Computed values

Crystal  Space group  Theory  Remark  Conduction-band effective mass [m₀]
Ca3 N3 Ta1  Cmcm, no. 63  DFT-r2SCAN  -  0.41
Ag2 F1 Li1 O4 S1  P$\bar{4}$2m, no. 111  TPSS  -  0.48
K1 O2 Rb3  P$\bar{4}$m2, no. 115  DFT-HSE06  -  0.38
KRhSe2  R3m  TASK  -  0.49
Ag1 In1 Se4 Si1  I$\bar{4}$, no. 82  r2SCAN+SOC  -  0.20
Ge4 Pb1 Se1 Te4  I4/mmm, no. 139  DFT (LDA)  -  0.12
Ga1 In1 Se4 Zn1  I$\bar{4}$, no. 82  PBEsol+D3  -  0.11
Au1 Cu1 O4 Rb2  Amm2, no. 38  TASK  -  2.36
CaMgSbH  P4/nmm  DFT-r2SCAN  -  0.36
Fr2CsRbPt2H4  Amm2  BEEF-vdW  -  0.46
Li1 Rh1 Se2  P$\bar{3}$m1, no. 164  LDA+SOC  doubtful  0.25
Mg2HgZn2Te5  R3m  DFT (LDA)  -  0.07
RbK3Na2Sb2  P3m1  r2SCAN+SOC  -  0.16
Au2 I1 K3  P4/mmm, no. 123  vdW-DF3-opt1  doubtful: the gap is so narrow that the bands may be inverted  0.31
Ca1 N4 Si2 Zn1  I$\bar{4}$, no. 82  DFT-r2SCAN  -  0.35
In2 Li1 P1 S2  I$\bar{4}$m2, no. 119  vdW-DF-cx  -  0.14
ZnIn2S2Te2  P1  DFT-PBEsol  -  0.12
BaSrO4  Cmmm  DFT-PBEsol  -  0.58
Hf1 S4 Se4 Sn3  P3m1, no. 156  r2SCAN+D3(BJ)  -  0.45
CaLa2ZrO6  R3  SG4  -  0.97
Ag2 Na2 S4 Ti1  C222, no. 21  DFT-PBEsol  -  0.60
C8 Ca1 Mg3  Immm, no. 71  DFT-PBEsol  -  0.45
Sr3Y2O6  I4/mmm  r2SCAN+D3(BJ)-ATM  -  0.41
O2 Sr1 Tl2  R$\bar{3}$m, no. 166  DFT (LDA)  -  0.23
Ag1 Ga1 Hg2 Se4  I$\bar{4}$2m, no. 121  TASK  -  0.06
Cu2Hg2Sc2TeS5  P1  DFT-r2SCAN  -  0.34
Al3 As2 In1 Sb2  R3m, no. 160  r2SCAN+rVV10  -  0.09
Au1 Sb1 Te1  C2/c, no. 15  DFT-r2SCAN  -  0.15
BaGa2Te4  P4/nbm  HISS  -  0.24
YNbO4  P2/c  DFT-PBEsol  -  1.84
Cu2 In1 La1 O4  P$\bar{3}$m1, no. 164  AM05  doubtful: the gap is so narrow that the bands may be inverted  0.39
Pb$_{2}$Sb$_{2}$O$_{7}$ (Naples yellow)  Imma, no. 74  DFT-r2SCAN  -  0.75